- c-indium sesquioxide, F_{O}–C_{O} pair, charge 0, spin 1/2, about C1 symmetry, nucleus: In with 1 C at 2.11 Å and 4 O at 2.14 to 2.28 Å, 2.11 Å from the atom with the most spin: HSE06 (remark: this charge is never the stable one; the isotropic part lacks core polarization) Fermi contact hyperfine parameter a of ¹¹⁵In -250 MHz, anisotropic ¹¹⁵In hyperfine interaction constant b (A∥ = a + 2b) 10.0 MHz